Calculated properties

compound; space group; system; measured; functional; theoretical electronic band gap [eV]
fcc Ir; -; -2.25% strain along [111], no Poisson relaxation; unstrained Ir (fcc, Fm-3m): band gap 0 eV (a metal, no gap); LDA; 0.00
Rh4CuAl5; P-6m2; in the unit cell of Ag4CuAl5; -; HSE06; 0.00
Al6As5Sb; P3m1; -; -; TASK; 1.74
CaC2N2Se2; C2/c; -; -; r2SCAN; 3.34